Crystal, Space group, Case, Method, Remark, Result
am-HfO2 with a surface OH concentration of 6.7 per nm², -, "surface O atom (bonded to 3 Hf; 3.9 Å below the adsorbate-free surface's top heavy atom) beside intact adsorbed TaCl5, coverage 0.84 × 10¹⁴ cm⁻²", r²SCAN on r²SCAN+rVV10 geometries, "one small patch, and a learned potential made the glass; a bond of the surface opens", "initial-state Bader charge of O (no core hole) -1.28 e; final-state Bader charge of O, including the core-hole charge -0.78 e"
"dried amorphous SiO2, with strained, exposed Si and 1.4 free OH per nm²", -, "surface O atom (bonded to 2 Si, and to Mo of the adsorbate; 0.5 Å below the adsorbate-free surface's top heavy atom) beside intact adsorbed MoOCl4, coverage 0.69 per nm²", r²SCAN on r²SCAN+rVV10 geometries, "one small patch, and a learned potential made the glass; the surface is metastable, as it has a lower form; at best metastable, as a reacted form is lower", "initial-state Bader charge of O (no core hole) -1.54 e; final-state Bader charge of O, including the core-hole charge -0.93 e"
rutile SnO2, P42/mnm, "O_i center, charge 0, atom: O with 3 Sn at 2.05 to 2.10 Å and 1 O at 2.56 Å, 2.6 Å from the defect", r²SCAN, -, ground-state partial charge on oxygen from Bader analysis -1.27 e; Δq_Bader(O) relative to the pristine bulk 0.02 e
bare a-InGaZnO4, -, "O atom (bonded to C, and to Zn of the surface) of intact adsorbed dicobalt hexacarbonyl tert-butylacetylene, coverage 0.86 × 10¹⁴ cm⁻²", r²SCAN on r²SCAN+rVV10 geometries, "one small patch, and a learned potential made the glass", "initial-state Bader charge of O (no core hole) -1.21 e; final-state Bader charge of O, including the core-hole charge -0.74 e; Bader electrons gained by the adsorbate upon core-hole creation (overestimates the charge transfer) 0.10"
α-Al2O3, -, "Ga_Al-Vac_Al pair, in the q = -3 charge state", r²SCAN, -, Bader charge of one O atom 2.6 Å from the defect center -1.61 e; Bader charge of one O atom 2.7 Å from the defect center -1.68 e; Bader charge of one O atom 3.0 Å from the defect center -1.52 e; Bader charge of one O atom 3.2 Å from the defect center -1.65 e; Bader charge of one O atom 3.5 Å from the defect center -1.65 e; Bader charge of one Al atom 3.8 Å from the defect center 2.53 e
"(111) facet of MgO, hydroxylated to 13.1 bridging OH per nm²", -, "surface O atom (bonded to H and 3 Mg, and to Mg of the adsorbate; donating an H bond to O; 0.3 Å above the adsorbate-free surface's top heavy atom) beside the adsorbed product of the step O-H* + O-Mg(C5H5)* → (O)2Mg* + CpH (earlier: MgCp2 binds at O-H and loses Cp as CpH), coverage 1.09 × 10¹⁴ cm⁻²", r²SCAN on r²SCAN+rVV10 geometries, the product may have lower forms, "initial-state Bader charge of O (no core hole) -1.51 e; final-state Bader charge of O, including the core-hole charge -0.90 e"
clean Ru(0001), -, "O atom (in CO; bonded to C; one of 2 alike) of reacted Cr(CO)6 (split into C4CrO4 (on Ru) and 2 × CO (on Ru)), coverage 0.99 × 10¹⁴ cm⁻²", r²SCAN on r²SCAN+rVV10 geometries, other products may be lower, "initial-state Bader charge of O (no core hole) -1.08 e; final-state Bader charge of O, including the core-hole charge -0.73 e; Bader electrons gained by the adsorbate upon core-hole creation (overestimates the charge transfer) 0.95"
Si2N2O, Cmc21, "O on N's site next to O on N's site, charge -2", r²SCAN, the vacancy's electrons may be shared out unevenly, Bader charge of one O atom 3.8 Å from the defect center -1.64 e; Bader charge of one O atom 3.9 Å from the defect center -1.64 e; Bader charge of one N atom 4.0 Å from the defect center -2.28 e; Bader charge of one N atom 4.1 Å from the defect center -2.31 e; Bader charge of one Si atom 4.2 Å from the defect center 3.12 e